First-principles data

With DFT-HSE06, we obtain for a substitutional Os impurity at the Ru site (Os<sub>Ru</sub>) in tetragonal V<sub>2</sub>Ru (space group I4/mmm, tetragonal) (on 1 of 9 sublattice sites) a density of states within about 0.4 eV of the Fermi energy of 0.552 states/eV per atom.
With DFT-HSE06, we obtain for the neutral Ge vacancy (VGe) (site 1 of 6) in trigonal ordered Sn<sub>0.3125</sub>Ge<sub>0.375</sub>Si<sub>0.3125</sub> (space group P3m1, trigonal) (64-atom host supercell) a density of states within about 0.4 eV of the Fermi energy of 0.111 states/eV per atom.
Calculations on a substitutional Ag impurity at the Rh site (AgRh) in tetragonal RhAl<sub>5</sub> (space group I4/mcm, tetragonal) (25% Ag substitution) with DFT-HSE06 yield a density of states within about 0.4 eV of the Fermi energy of 0.234 states/eV per atom.
Calculations on a neutral V vacancy (next to 1 Ti and 7 V) in TiV7 (space group R-3m) (32-atom cell) with DFT-HSE06 yield a density of states within about 0.4 eV of the Fermi energy of 1.052 states/eV per atom.
Calculations on a substitutional Zr impurity at the Hf site (ZrHf) in hexagonal Hf<sub>2</sub>Fe<sub>3</sub>Al (space group P6<sub>3</sub>/mmc, hexagonal) (on 1 of 12 sublattice sites) with v2-sregTM yield a density of states within about 0.4 eV of the Fermi energy of 0.594 states/eV per atom, a spin polarization around the Fermi energy of 7.48 %, a total magnetic moment per cell of 21.49 μ_B and a largest atomic spin magnetic moment of 1.557 μ_B.
Calculations on Mo substituting for Sn in δ-AuSn (space group P63/mmc) (1 in 16) with DFT-PBEsol yield a density of states within about 0.4 eV of the Fermi energy of 0.414 states/eV per atom, a spin polarization around the Fermi energy of 3.17 %, a total magnetic moment per cell of 3.291 μ_B and a largest atomic spin magnetic moment of 2.332 μ_B.
With optB88-vdW, we obtain for a substitutional Ru impurity at the Pt site (RuPt) (11-fold site) in trigonal Pt<sub>2</sub>Ge (space group P31m, trigonal) (on 1 of 18 sublattice sites) a density of states within about 0.4 eV of the Fermi energy of 0.338 states/eV per atom.
With DFT-r2SCAN, we obtain for neutral Ca on the Y site (CaY) (site 1 of 2) in monoclinic Ca<sub>2</sub>Y<sub>3</sub>S<sub>6</sub> (space group C2/m, monoclinic) (33-atom host supercell) a density of states within about 0.4 eV of the Fermi energy of 0.194 states/eV per atom.
Calculations on the neutral Co vacancy (VCo) in tetragonal Co<sub>2</sub>Ni<sub>3</sub>Al<sub>5</sub> (space group P4/mmm, tetragonal) (40-atom host supercell) with DFT-r2SCAN (remark: doubtful) yield a density of states within about 0.4 eV of the Fermi energy of 0.421 states/eV per atom, a spin polarization around the Fermi energy of -2.12 %, a total magnetic moment per cell of 3.519 μ_B and a largest atomic spin magnetic moment of 0.830 μ_B.
With DFT-r2SCAN, we obtain for the neutral O vacancy (VO) (site 1 of 4) in orthorhombic LaTi<sub>2</sub>AlO<sub>6</sub> (space group Pmc2<sub>1</sub>, orthorhombic) (40-atom host supercell) a density of states within about 0.4 eV of the Fermi energy of 0.467 states/eV per atom.
Calculations on neutral Mo on the Ir site (MoIr) (site 2 of 3) in orthorhombic Mo<sub>2</sub>CrIr<sub>5</sub> (space group Amm2, orthorhombic) (32-atom host supercell) with DFT-HSE06 yield a density of states within about 0.4 eV of the Fermi energy of 0.492 states/eV per atom.
Calculations on monoclinic Ag<sub>3</sub>Cu<sub>2</sub>Al<sub>5</sub> (space group Cm, monoclinic) with DFT-r2SCAN yield a density of states within about 0.4 eV of the Fermi energy of 0.248 states/eV per atom.
Calculations on a substitutional Na impurity at the Ti site (NaTi) in CsCl-type TiRu (12.5% Na substitution) with AM05 yield a density of states within about 0.4 eV of the Fermi energy of 0.499 states/eV per atom.
Calculations on neutral N on the C site (NC) in triclinic Zr<sub>7</sub>C<sub>2</sub>N<sub>5</sub> (space group P-1, triclinic) (28-atom host supercell) with DFT (LDA) yield a density of states within about 0.4 eV of the Fermi energy of 0.301 states/eV per atom.
With DFT-HSE06, we obtain for the neutral Ga vacancy (VGa) (site 2 of 3) in tetragonal La<sub>2</sub>Ir<sub>3</sub>AgGa<sub>4</sub> (space group P-4m2, tetragonal) (30-atom host supercell) a density of states within about 0.4 eV of the Fermi energy of 0.523 states/eV per atom.
With TM, we obtain for neutral Ag on the Ni site (AgNi) in orthorhombic Ni<sub>2</sub>AgZnF<sub>8</sub> (space group Cmmm, orthorhombic) (24-atom host supercell) (remark: not the ground state; doubtful: the average over energy may be far from the value at the Fermi level itself, and can even change the other way) a density of states within about 0.4 eV of the Fermi energy of 0.449 states/eV per atom and a spin polarization around the Fermi energy of -1.51 %.